Computed values

Crystal, Symmetry, Case, Functional, Energy in PBEsol above the mixture of its competing phases [meV per atom]
L21 ScNi2Al, -, compare: mixture, PBEsol against the same mixture relaxed again, -6
chalcopyrite copper gallium telluride, -, compare: mixture, PBEsol against the same mixture relaxed again, -29
orthorhombic La2Ni2Ge, "Immm, no. 71", compare: mixture, PBEsol against the same mixture relaxed again, -8
orthorhombic Sc3RhSi3, "Pnma, no. 62", compare: mixture, PBEsol against the same mixture relaxed again, -11
tetragonal Pd7InSi2, "I4/mmm, no. 139", compare: mixture, PBEsol against the same mixture relaxed again, 10
Ba2Co(PO4)2, P21/c, compare: mixture, PBEsol against the same mixture relaxed again, 32
hexagonal Mg4NiCu, "P6222, no. 180", compare: mixture, PBEsol against the same mixture relaxed again, -4
orthorhombic Ce4Ni3Pt, "Pmm2, no. 25", compare: mixture, PBEsol against the same mixture relaxed again, 158
orthorhombic LaCoAl4, "Pmma, no. 51", compare: mixture, PBEsol against the same mixture relaxed again, -23
AgBiTe, C2/m, compare: mixture, PBEsol against the same mixture relaxed again, 107
Ba3Ir4In4, I-43m, compare: mixture, PBEsol against the same mixture relaxed again, 20
C49 HfSi2, Cmcm, compare: mixture, PBEsol against the same mixture relaxed again, -63
Hf5BN4, I4/m, compare: mixture, PBEsol against the same mixture relaxed again, 4
trigonal Sr2Ag6In, "P-3m1, no. 164", compare: mixture, PBEsol against the same mixture relaxed again, 40
Ca3Ag5, P-62m, compare: mixture, PBEsol against the same mixture relaxed again, 23
orthorhombic SrAu2Ga, "Pnma, no. 62", compare: mixture, PBEsol against the same mixture relaxed again, 16
tetragonal Hf3Ir, "I-42m, no. 121", compare: mixture, PBEsol against the same mixture relaxed again, 2
η-carbide Nb3Cr3C, -, compare: mixture, PBEsol against the same mixture relaxed again, 19
orthorhombic Zr2Rh3Pd3, "Pmmm, no. 47", compare: mixture, PBEsol against the same mixture relaxed again, 38
half-Heusler ScAuSn, F-43m, compare: mixture, PBEsol against the same mixture relaxed again, -117
tetragonal Zr4CuP, "P4/mcc, no. 124", compare: mixture, PBEsol against the same mixture relaxed again, 61